First-principles data

| Compound | Space group | Case | Method | Remark | Result |
|---|---|---|---|---|---|
| PtPd₅ | C2/m | - | optB88-vdW | - | D(E) averaged from about 0.2 eV below to about 0.2 eV above EF 2.109 states/eV per atom |
| Ba₂FePbO₆ | Fm3̄m | at 6 GPa | PBEsol | not the ground state | D(E) averaged from about 0.2 eV below to about 0.2 eV above EF 0.199 states/eV per atom; spin polarization near the Fermi level -57.21 %; highest spin moment of any atom 2.578 μ_B |
| Al2Ga2Se3Te3 | P2/m | - | MS-B86bl | - | D(E) averaged from about 0.2 eV below to about 0.2 eV above EF 0.264 states/eV per atom |
| In₂Au₄SbAs | I4/mmm | - | PBEsol | doubtful | D(E) averaged from about 0.2 eV below to about 0.2 eV above EF 0.446 states/eV per atom |
| monoclinic WP₂ | - | +1.12% shear strain between [010] and [100] | PBEsol | - | D(E) averaged from about 0.2 eV below to about 0.2 eV above EF 0.274 states/eV per atom; strain energy per atom 0.677 meV/atom; shear stress σs 1.343 GPa |
| LaTi₂B₂ | I4/mmm | - | SCAN | - | D(E) averaged from about 0.2 eV below to about 0.2 eV above EF 0.618 states/eV per atom |
| PtVMoSe₆ | Cm | - | HSE06 | - | D(E) averaged from about 0.2 eV below to about 0.2 eV above EF 0.199 states/eV per atom |
| Mg₂Co₂Pb | P4/mbm | - | TASK | - | D(E) averaged from about 0.2 eV below to about 0.2 eV above EF 0.717 states/eV per atom; spin polarization near the Fermi level -52.85 %; highest spin moment of any atom 1.484 μ_B |
| Ti₆Bi₂P | P6̄2m | - | HSE06 | - | D(E) averaged from about 0.2 eV below to about 0.2 eV above EF 0.530 states/eV per atom |
| NiAs-type IrSn | P63/mmc | at 12 GPa | HSE06 | - | D(E) averaged from about 0.2 eV below to about 0.2 eV above EF 0.265 states/eV per atom; average Fermi velocity 10.88 10⁵ m/s |
| NiAs-type PtSn | - | - | WC | - | D(E) averaged from about 0.2 eV below to about 0.2 eV above EF 0.373 states/eV per atom; average Fermi velocity 9.612 10⁵ m/s |
| ZnRhSi₂ | P4/nmm | +4.5% uniaxial strain along [010], other dimensions held | LDA | - | D(E) averaged from about 0.2 eV below to about 0.2 eV above EF 0.306 states/eV per atom; strain energy per atom 16.58 meV/atom; tension-positive uniaxial stress 7.920 GPa |